DFT results

- Nb3Mn8Si [P3m1, #156], neutral Nb vacancy defect (next to 12 Mn and 4 Nb), 36-atom cell, μ_i = μ_i(pure element): DFT-PBEsol ΔE_f 3.57 eV
- Mg3Y3PdCuAl [P3, #143], neutral Y vacancy defect, 27-atom cell, μ_i = μ_i(pure element): BEEF-vdW (remark: doubtful: it includes the strain energy of another functional's geometry) ΔE_f 2.47 eV
- Ba2YAg3Bi4 [P-4m2, #115], neutral Bi vacancy defect (site 1 of 3), 30-atom cell, μ_i = μ_i(pure element): DFT-PBEsol ΔE_f 0.98 eV
- Ba2VPO7 [Cm, #8], neutral O vacancy defect (site 1 of 5), 33-atom cell, μ_i = μ_i(pure element): DFT-r2SCAN ΔE_f 5.16 eV
- Ba6AgN [R-3], neutral B interstitial, 32-atom cell, from the pure elements: SevenNet-l3i5 (machine-learned potential) ΔE_f -0.12 eV
- InGaB2As4 [P1], neutral Ga vacancy, 32-atom cell, from the pure elements: SevenNet-l3i5 (machine-learned potential) ΔE_f 0.73 eV
- Bi2InSe4Cl [C2/m, #12], neutral Se vacancy defect (next to 1 Bi and 2 In), 24-atom cell, μ_i = μ_i(pure element): DFT-PBEsol ΔE_f 2.05 eV
- W3B2 [P4/mbm, #127], neutral W vacancy defect (4-fold site), supercell of 30 atoms, under tungsten-rich conditions: PET-OMAD-S (machine-learned potential) ΔE_f 1.39 eV